Calculated properties

Within transition-state theory on HSE06-D3(BJ)//r2SCAN+rVV10 with a ωB97M-V cluster correction, the etch step (*Ge)3GeBr + H(g) → (*Ge)2GeHBr + *Ge• (H• breaking the Ge-Ge back bond) on Br-covered Ge(111) with one adatom bound to each topmost Ge (1.25 nm² surface cell) (remark: r2SCAN+rVV10 missed its lab check on barriers; a lower path may exist; for an etchant aimed at that atom, though a free one may go elsewhere; semilocal DFT tends to lower or remove radicals' barriers; the saddle may be that of another motion) is found to have a log10 of the forward rate per vacant site (s⁻¹) from the gas at a reactant partial pressure of 1 Torr and 25 °C of -0.3, a log10 of the forward rate per vacant site (s⁻¹) from the gas at a reactant partial pressure of 1 Torr and 250 °C of 2.1 and a log10 of the forward rate per vacant site (s⁻¹) from the gas at a reactant partial pressure of 1 Torr and 600 °C of 3.4.
The etch step (*N)2(*NH)Si(OCH3) + H2O(g) → (*N)2(*NH)Si(OH) + CH3OH(g) (H2O replacing OCH3) on β-Si3N4(0001) (NH2: 6.0 nm⁻², NH: 6.0 nm⁻²) (1.50 nm² surface cell) was studied in transition-state theory on HSE06-D3(BJ)//r2SCAN+rVV10 with a CCSD(T) cluster correction (remark: r2SCAN+rVV10 missed its lab check on barriers; a lower path may exist), where its log10 of the forward rate per vacant site (s⁻¹) from the gas at a reactant partial pressure of 1 Torr and 25 °C equals -36.1, its log10 of the forward rate per vacant site (s⁻¹) from the gas at a reactant partial pressure of 1 Torr and 250 °C equals -19.9, its log10 of the forward rate per vacant site (s⁻¹) from the gas at a reactant partial pressure of 1 Torr and 600 °C equals -11.2, its log10(k/s⁻¹) for barrier crossing from the adsorbed state at 25 °C equals -32.5, its log10(k/s⁻¹) for barrier crossing from the adsorbed state at 250 °C equals -13.4 and its log10(k/s⁻¹) for barrier crossing from the adsorbed state at 600 °C equals -3.3.
Within transition-state theory on HSE06-D3(BJ)//r2SCAN+rVV10, the etch step (*Si)2SiI2 + HI(g) → (*Si)SiI3 + *SiH (HI breaking the Si-Si back bond; once the site has reacted with 1 HI) on (2×1)-reconstructed Si(100) surface with each dimer atom capped by a single H (1.18 nm² surface cell) (remark: r2SCAN+rVV10 missed its lab check on barriers) is found to have a log10 of the forward rate per vacant site (s⁻¹) from the gas at a reactant partial pressure of 1 Torr and 25 °C of -14.7, a log10 of the forward rate per vacant site (s⁻¹) from the gas at a reactant partial pressure of 1 Torr and 250 °C of -7.2, a log10 of the forward rate per vacant site (s⁻¹) from the gas at a reactant partial pressure of 1 Torr and 600 °C of -3.0, a log10(k/s⁻¹) for barrier crossing from the adsorbed state at 25 °C of -9.7, a log10(k/s⁻¹) for barrier crossing from the adsorbed state at 250 °C of -0.3 and a log10(k/s⁻¹) for barrier crossing from the adsorbed state at 600 °C of 4.7.
The reaction O-Si(SiCl3)Cl2* + NH3 → O-SiCl2(NH2)* + SiHCl3 (co-reactant's ligand exchange; following O-H* + Si2Cl6 → O-Si(SiCl3)Cl2* + HCl; the grafted Si is bonded to one O of the surface; SiCl3 = trichlorosilyl) on α-cristobalite SiO2(101) at a hydroxyl coverage of 4.9 nm⁻² (one OH per silanol Si) (1.63 nm² supercell) was studied in transition-state theory on HSE06-D3(BJ)//r2SCAN+rVV10 with a CCSD(T) cluster correction (remark: r2SCAN+rVV10 missed its lab check on barriers), where its log10 of the gas-surface reaction rate per available site (s⁻¹) at a reactant partial pressure of 1 Torr and 100 °C equals -7.8, its log10 of the gas-surface reaction rate per available site (s⁻¹) at a reactant partial pressure of 1 Torr and 200 °C equals -6.0, its log10 of the gas-surface reaction rate per available site (s⁻¹) at a reactant partial pressure of 1 Torr and 300 °C equals -4.7, its log10 of the gas-surface reaction rate per available site (s⁻¹) at a reactant partial pressure of 1 Torr and 400 °C equals -3.8, its log10(k/s⁻¹) from the adsorbed state at 100 °C equals -2.6 and its log10(k/s⁻¹) from the adsorbed state at 200 °C equals 0.6.